- CaAg3Al [P63/mmc]: r2SCAN volume per atom 21 Å³ per atom
- TiWCr2 [Fm-3m]: r2SCAN volume per atom 14 Å³ per atom
- orthorhombic V3Ru [Immm]: r2SCAN volume per atom 13 Å³ per atom
- monoclinic Ti2RhAu6 [C2/m]: r2SCAN volume per atom 17 Å³ per atom